DFT results

TmPdGe (Pnma) was studied in DFT (PBE), where its formation energy from the elements equals -0.97 eV/atom.
Within r²SCAN+rVV10, rhombohedral Tl3Sb2Te4I (R-3m, No. 166) is found to have a formation energy from the elements of -0.33 eV/atom.
monoclinic C3NBr (P2_1/m, No. 11) was studied in r²SCAN+D4, where its formation energy from the elements equals 0.80 eV/atom.
monoclinic cesium neodymium telluride Cs3NdTe3 (C2/m, No. 12) (spin-unpolarized) was studied in DFT (PBE), where its formation energy from the elements equals -1.22 eV/atom.
Within r2SCAN meta-GGA, Hf6Ti2P (P-62m) (no spin) is found to have a formation energy from the elements of -0.31 eV/atom.
Within DFT (PBE), tetragonal thallium gallium selenide TlGaSe2 (I4/mcm, No. 140) is found to have a formation energy from the elements of -0.57 eV/atom.
Within r²SCAN+rVV10, Cs5SbS4 (Cm) is found to have a formation energy from the elements of -1.07 eV/atom.
Within r²SCAN+U, LiZnNiF6 (P42nm) is found to have a formation energy from the elements of -2.41 eV/atom.
Measurements on Mn2SiO4 (tephroite, Pnma) find a formation enthalpy of -1728 kJ/mol (298 K). Within r²SCAN+U, tetragonal Mn2SiO4 (I-42m, No. 121) is found to have a formation energy from the elements of -2.50 eV/atom.
Within r²SCAN+rVV10, tetragonal cesium copper aluminum chloride Cs2CuAlCl6 (I-42m, No. 121) is found to have a formation energy from the elements of -1.80 eV/atom.
cubic intermetallic NpCo2Al (Fm-3m, No. 225) was studied in r2SCAN meta-GGA, where its formation energy from the elements equals -0.20 eV/atom.
Within r2SCAN meta-GGA, Li3Al3Te2O12 (R3) is found to have a formation energy from the elements of -2.20 eV/atom.
orthorhombic CrSbSe3 (Pnma, No. 62) was studied in DFT (PBE), where its formation energy from the elements equals -0.40 eV/atom.
Within r²SCAN+U, triclinic bismuth copper cobalt oxide Bi4CuCoO8 (P-1, No. 2) is found to have a formation energy from the elements of -1.23 eV/atom.
Within r2SCAN meta-GGA, monoclinic lanthanum titanium tantalum oxide LaTiTaO6 (C2, No. 5) is found to have a formation energy from the elements of -3.45 eV/atom.
Experimentally, Na3VO4 (phase not stated) has a formation enthalpy of -1756 kJ/mol (298 K). Within r²SCAN+rVV10, rhombohedral sodium vanadium oxide Na3VO4 (R3m, No. 160) is found to have a formation energy from the elements of -2.30 eV/atom.